Computed values

1. gas-phase dissociation Ru(acac)2(CO)⁺ → Ru(acac)2 + CO⁺, acac: acetylacetonato: ωB97M-V//ωB97X-D3(BJ) (remark: not checked against measurements) dissociation energy at 0 K 8.79 eV
2. surface reaction CH3OH* → CH2OH* + H* on the Si-terminated PtSi(011) surface (axes b < a < c): harmonic transition-state theory on rev-vdW-DF2 (remark: this method missed its lab check on barriers) log10 of the forward rate constant in s⁻¹ (200 °C) -0.7, log10 of the forward rate constant in s⁻¹ (300 °C) 1.8, log10 of the forward rate constant in s⁻¹ (400 °C) 3.5, log10 of the backward rate constant in s⁻¹ (300 °C, per site at unit coverages) -3.2, log10 of the reaction probability per collision from the gas (300 °C) -8.0
3. gas-phase reaction Zr(CH3O)(MeCp)2(CH3) → Zr(CH3O)(MeCp)(CH3) + MeCp: a collision-limit estimate on ωB97M-V//PBE0-D3(BJ) with Lindemann falloff (remark: not checked against measurements) log10 of an upper bound on the rate constant in s⁻¹ (300 °C, in 100 Pa of N2) -13.2
4. the gas-phase dissociative electron attachment e⁻ + NiOI → NiI + O⁻: CCSD(T)//ωB97X-D3(BJ) (remark: not checked against measurements) thermochemical threshold energy at 0 K 1.88 eV
5. amorphous Si3N4 film surface with NH2 and NH site densities of 4.3 and 4.3 nm⁻², respectively, reaction N-H* + Ru(EtCp)2 → N-Ru(EtCp)* + EtCpH (Ru(EtCp)2 = bis(ethylcyclopentadienyl)ruthenium) at a full inhibitor layer of 1,2,4-triazole (bound by triazole + NH2* → C2H2N3* + NH3; 3.4 per nm²), less one molecule per cell,, 1.16 nm² supercell, gas pressure 10 Pa: transition-state theory on rev-vdW-DF2//r2SCAN+rVV10 (remark: not checked against measurements; its edge-sharing tetrahedra may be unusually reactive; one patch of a glass that a learned potential made; the slab has a lower form; with estimated vibrations) log10 of the net rate per site in s⁻¹, ignoring competing reactions (150 °C) -26.1, log10 of the net rate per site in s⁻¹, ignoring competing reactions (250 °C) -21.4, log10 of the net rate per site in s⁻¹, ignoring competing reactions (350 °C) -18.2
6. rutile TiO2 (P42/mnm), Mg on Ti's site, charge -1, spin 1/2, about Cs symmetry, nucleus: O with 3 Ti at 1.94 to 1.98 Å, 2.69 Å from the atom with the most spin, mean of 2 alike: r2SCAN on HSE06 geometries (remark: this charge is never the stable one) quadrupole coupling eQVzz/h of ¹⁷O 1.42 MHz, net spin on the atom (in its Voronoi cell) 0.029 electrons
7. α-quartz SiO2, defect pair of a N-on-O substitution and an Al-on-Si substitution, charge +1, spin 1/2, about C1 symmetry, nucleus: O with 1 Si at 1.59 Å and 1 Al at 1.69 Å, 2.61 Å from the atom with the most spin: DD-PBE0 on HSE06 geometries isotropic ¹⁷O hyperfine coupling a -9.83 MHz, axial ¹⁷O hyperfine coupling b (A∥ = a + 2b) -1.95 MHz, quadrupole coupling eQVzz/h of ¹⁷O -3.13 MHz, net spin on the atom (in its Voronoi cell) 0.011 electrons
8. Sc-doped polar orthorhombic Hf0.5Zr0.5O2 (Pca2₁) with Sc on 6.25% of cation sites and charge-compensating vacancies on 1.56% of O sites, (001) film, -3% biaxial strain, Hf15Zr15Sc2O63 SQS cell, single domain, axis 1 = long axis, axis 3 ∥ P (fluorite reference): LDA (remark: not checked against measurements; functionals disagree widely) piezoelectric constant e33 -0.49 C/m²
9. Ge_W point defect in suspended monolayer 2H-WSe2: r2SCAN+rVV10 (remark: such values missed their lab check) transition level above valence band (-1/-2) 1.74 eV, transition level below conduction band (-1/-2) -0.04 eV, transition level relative to the vacuum level (-1/-2) -3.61 eV
10. gaseous BeMe2, name: dimethylberyllium: ωB97X-D3(BJ) Be-C distance (center to ligand) 1.688 Å, C-Be-C angle 180 degrees
11. the reaction SiH3Cl* → SiH2Cl* + H* on Co/Si-terminated CoSi(100): optB88-vdW//rev-vdW-DF2 (remark: the same calculation in rev-vdW-DF2 missed its lab check; it probably has a faster way to split) activation barrier from the adsorbed reactant 0.37 eV, energy of the transition state relative to the gas-phase reactant -1.12 eV
12. acetylacetone (enol) adsorbed on fluorinated monoclinic HfO2(-111), with 18.3 F per nm², coverage 0.76 per nm², intact: RPBE-D3//r2SCAN+rVV10 (remark: not checked against measurements; the surface is metastable, as it has a lower form; a bond of the surface opens) adsorption energy (negative if bound) -1.48 eV